First-principles data

## In2GaSe2S2 (P3m1, no. 156), at 8 GPa
r²SCAN+D3(BJ) results
relative volume variation: -13.16 %